Simulation summary

compound  case  theory  remark  result
adsorbed CH3C(C)C(C)CH2 on Al/Ru-terminated RuAl(110)  -  r2SCAN+rVV10//rev-vdW-DF2  the same calculation in rev-vdW-DF2 missed its lab check; the slab's lower magnetic state isn't used  formation energy referenced to gas-phase CH4 and H2 6.52 eV
cyclo[CCHCHCHCHCH] adsorbed on Ru/Si-terminated CsCl-type RuSi(110) precovered with 14.4 Si per nm²  in-plane cell area 0.97 nm²  optB88-vdW//rev-vdW-DF2  the same calculation in rev-vdW-DF2 missed its lab check on clean surfaces; the surface itself rearranges  formation energy referenced to gas-phase CH4 and H2 5.85 eV; adsorption energy relative to that on the clean surface (positive = destabilized) -0.32 eV